Q: What does AM05 give for a neutral vanadium vacancy defect (Va(V)) (site 1 of 4) in AlV15 (No. 221) (32-atom cell, Al-rich) (remark: doubtful: it includes the strain energy of another functional's geometry)?
A: The energy of formation is 2.73 eV.

Q: What does r2SCAN give for a neutral Re vacancy defect (Vac(Re)) in ReRb2Cl6 (No. 225) (36-atom cell) (remark: not the ground state)?
A: The total magnetic moment per cell is 5 μ_B and the largest atomic spin magnetic moment is 1.539 μ_B.